Simulation summary

formula & space group & case & method & C$_{33}$ [GPa] & C$_{44}$ [GPa] & ν$_{VRH}$ & polycrystalline longitudinal sound velocity [km/s] & polycrystalline shear wave velocity [km/s] & Debye temperature from elastic constants [K] \\
\hline
Sc2Ag2Cu2MgIn & P-4m2 & on the lattice of Sc2Ag2Cu2InGa & HSE06 & 123.8 & 61.85 & 0.337 & 4.716 & 2.338 & 302.8 \\
Sn$_{3}$PdSr & I4mm & - & r2SCAN & 91.37 & 22.45 & 0.369 & 3.571 & 1.627 & 183.5 \\
CoIrSi & P4/nmm & - & r2SCAN & 514.5 & 77.42 & 0.338 & 5.668 & 2.804 & 407.1 \\
Zn4O3S & I-42m & - & PBEsol & 142.8 & 56.50 & 0.362 & 5.716 & 2.654 & 374.8 \\